RaSn<sub>2</sub>O<sub>5</sub> [P-1, No. 2] by HSE -> calculated band gap 3.64 eV
rooseveltite (BiAsO<sub>4</sub>) by r²SCAN -> ΔH<sub>f</sub> -1.43 eV/atom [observed: BiAsO4 (phase not stated): formation enthalpy = -795.21 kJ/mol (298.15 K)]
Zr<sub>12</sub>Sn<sub>2</sub>TcSiO<sub>32</sub> [Fmm2, No. 42], temperature: 700, phases: crystal by r²SCAN -> DFT-MD volume of the crystalline solid at 700 K 11.40 Å³/atom
Sr4PtTi3O12 [P4/mnc] by HSE -> calculated band gap 3.30 eV
Al<sub>2</sub>Si<sub>6</sub>C<sub>7</sub>O [Pmc2<sub>1</sub>, No. 26] by derived from HSE06, and from the study of doping limits (r2SCAN, against HSE06's band edges) -> energy difference between the n-type and p-type doping limits 1.68 eV
CsLi<sub>4</sub>AlAs<sub>2</sub>S [Ibam, No. 72] by r2SCAN with spin-orbit coupling -> spin splitting at the top of the valence band with the r2SCAN meta-GGA 0.000 meV, linear-in-k spin-splitting parameter of the valence band edge from r²SCAN 0.00 eV Å, Rashba contribution to the spin texture at the valence band edge (r2SCAN) 0.00 %, CB-edge spin splitting Δ<sub>c</sub> from r2SCAN 0.000 meV, r2SCAN k-linear spin-splitting coefficient at the CBM 0.00 eV Å
In<sub>2</sub>SeS<sub>2</sub> [Cc, No. 9] by r2SCAN+rVV10 -> compression modulus 27 GPa
Y<sub>5</sub>Rh<sub>3</sub> [P4/mmm, No. 123] by r²SCAN -> ΔH<sub>f</sub> -0.64 eV/atom